Simulation summary

| compound | functional | remark | result |
|---|---|---|---|
| a-GeSbSe (atomic ratio Ge:Sb:Se = 34:34:32) | r²SCAN with HSE06's shift | a learned potential made the glass; this method failed a lab check: Tauc gap, between like materials | theoretical Tauc band gap 0.411 eV |
| amorphous Ta66Nb20Si7Zr7 oxide | r²SCAN with HSE06's shift | a learned potential made the glass | theoretical Tauc band gap 4.362 eV; RI at 633 nm 2.046 |
| a-GePSeS (atomic ratio Ge:P:Se:S = 21:6:65:8) | r²SCAN with HSE06's shift | a learned potential made the glass; this method failed a lab check: Tauc gap, between like materials | theoretical Tauc band gap 1.786 eV |
| amorphous Sb18As8Te47Se27 | r²SCAN with HSE06's shift | a learned potential made the glass; this method failed a lab check: Tauc gap, between like materials | theoretical Tauc band gap 0.753 eV |
| a-Si<sub>32.5</sub>K<sub>1.7</sub>O<sub>65.8</sub> | r²SCAN with HSE06's shift | a learned potential made the glass | theoretical Tauc band gap 7.818 eV; RI at 633 nm 1.452 |
| a-InGeTeSe (atomic ratio In:Ge:Te:Se = 11:44:19:26) | r²SCAN with HSE06's shift | a learned potential made the glass; this method failed a lab check: Tauc gap, between like materials | theoretical Tauc band gap 0.328 eV |
| a-Al<sub>29.6</sub>B<sub>10.4</sub>O<sub>60</sub> | r²SCAN with HSE06's shift | a learned potential made the glass | theoretical Tauc band gap 5.997 eV; RI at 633 nm 1.641 |
| a-Ta<sub>22.3</sub>Zn<sub>11</sub>O<sub>66.7</sub> | r²SCAN with HSE06's shift | a learned potential made the glass | theoretical Tauc band gap 4.708 eV; RI at 633 nm 2.077 |
| a-Hf<sub>21.9</sub>Ta<sub>6.5</sub>Si<sub>3.9</sub>O<sub>67.7</sub> | r²SCAN with HSE06's shift | a learned potential made the glass | theoretical Tauc band gap 5.138 eV; RI at 633 nm 2.000 |
| a-Ta<sub>16.5</sub>Te<sub>14.1</sub>O<sub>69.4</sub> | r²SCAN with HSE06's shift | a learned potential made the glass | theoretical Tauc band gap 4.075 eV; RI at 633 nm 2.088 |
| a-Mg<sub>16</sub>Al<sub>14.4</sub>Si<sub>10.7</sub>O<sub>58.9</sub> | r²SCAN with HSE06's shift | a learned potential made the glass | theoretical Tauc band gap 5.592 eV; RI at 633 nm 1.620 |
| a-Si<sub>25.6</sub>B<sub>15.7</sub>O<sub>27</sub>N<sub>31.7</sub> | r²SCAN with HSE06's shift | a learned potential made the glass | theoretical Tauc band gap 5.046 eV; RI at 633 nm 1.744 |
| a-Si<sub>20.3</sub>Al<sub>9.2</sub>B<sub>6.9</sub>Zr<sub>1.9</sub>O<sub>48.1</sub>N<sub>13.6</sub> | r²SCAN with HSE06's shift | a learned potential made the glass | theoretical Tauc band gap 5.304 eV; RI at 633 nm 1.657 |
| amorphous Ti23La6Te71 oxide | r²SCAN with HSE06's shift | a learned potential made the glass | theoretical Tauc band gap 3.695 eV; RI at 633 nm 2.185 |
| a-Hf<sub>21.9</sub>Al<sub>16.5</sub>O<sub>47.4</sub>N<sub>14.2</sub> | r²SCAN with HSE06's shift | a learned potential made the glass | theoretical Tauc band gap 4.021 eV; RI at 633 nm 2.085 |
| a-Zr<sub>13.7</sub>Hf<sub>9.2</sub>Ta<sub>8.9</sub>O<sub>68.2</sub> | r²SCAN with HSE06's shift | a learned potential made the glass | theoretical Tauc band gap 4.797 eV; RI at 633 nm 2.148 |
| a-Ti<sub>29.3</sub>Pb<sub>6</sub>O<sub>64.7</sub> | r²SCAN with HSE06's shift | a learned potential made the glass | theoretical Tauc band gap 3.823 eV; RI at 633 nm 2.410 |
| a-Si<sub>29.7</sub>Mg<sub>11.4</sub>B<sub>2.6</sub>O<sub>19.7</sub>N<sub>36.6</sub> | r²SCAN with HSE06's shift | a learned potential made the glass | theoretical Tauc band gap 4.998 eV; RI at 633 nm 1.844 |
| a-Zr<sub>25.2</sub>Hf<sub>6.8</sub>Ba<sub>2</sub>O<sub>66</sub> | r²SCAN with HSE06's shift | a learned potential made the glass | theoretical Tauc band gap 5.182 eV; RI at 633 nm 2.127 |
| amorphous Hf54Si32Zr14 oxide | r²SCAN with HSE06's shift | a learned potential made the glass | theoretical Tauc band gap 5.514 eV; RI at 633 nm 1.932 |
| a-InSiTe (atomic ratio In:Si:Te = 20:29:51) | r²SCAN with HSE06's shift | a learned potential made the glass; this method failed a lab check: Tauc gap, between like materials | theoretical Tauc band gap 0.933 eV |
| a-Ti<sub>17.2</sub>Al<sub>6.9</sub>Te<sub>10.3</sub>O<sub>65.5</sub> | r²SCAN with HSE06's shift | a learned potential made the glass | theoretical Tauc band gap 3.884 eV; RI at 633 nm 2.166 |
| a-Al<sub>19</sub>Nb<sub>15</sub>O<sub>66</sub> | r²SCAN with HSE06's shift | a learned potential made the glass | theoretical Tauc band gap 4.495 eV; RI at 633 nm 1.938 |
| a-Si<sub>23.4</sub>Al<sub>6.5</sub>Zr<sub>4.5</sub>O<sub>65.6</sub> | r²SCAN with HSE06's shift | a learned potential made the glass | theoretical Tauc band gap 6.070 eV; RI at 633 nm 1.548 |
| amorphous Si68Y32 oxide | r²SCAN with HSE06's shift | a learned potential made the glass | theoretical Tauc band gap 6.549 eV; RI at 633 nm 1.659 |
| a-Al<sub>27.9</sub>Si<sub>8.5</sub>Ba<sub>2.3</sub>O<sub>61.2</sub> | r²SCAN with HSE06's shift | a learned potential made the glass | theoretical Tauc band gap 5.822 eV; RI at 633 nm 1.625 |
| a-Ti<sub>19</sub>Nb<sub>7.6</sub>Bi<sub>4.6</sub>Si<sub>1.6</sub>O<sub>67.2</sub> | r²SCAN with HSE06's shift | a learned potential made the glass | theoretical Tauc band gap 3.875 eV; RI at 633 nm 2.334 |
| amorphous Si91B9 oxynitride with 85% N | r²SCAN with HSE06's shift | a learned potential made the glass | theoretical Tauc band gap 4.443 eV; RI at 633 nm 1.955 |
| a-AgSe (atomic ratio Ag:Se = 8:92) | r²SCAN with HSE06's shift | a learned potential made the glass; this method failed a lab check: Tauc gap, between like materials | theoretical Tauc band gap 1.035 eV |
| a-GaGeS (atomic ratio Ga:Ge:S = 16:50:34) | r²SCAN with HSE06's shift | a learned potential made the glass; this method failed a lab check: Tauc gap, between like materials | theoretical Tauc band gap 0.746 eV |
| amorphous Si23Ga8Te69 | r²SCAN with HSE06's shift | a learned potential made the glass; this method failed a lab check: Tauc gap, between like materials | theoretical Tauc band gap 1.034 eV |
| amorphous Hf54Lu46 oxynitride with 29% N | r²SCAN with HSE06's shift | a learned potential made the glass | theoretical Tauc band gap 3.528 eV; RI at 633 nm 2.234 |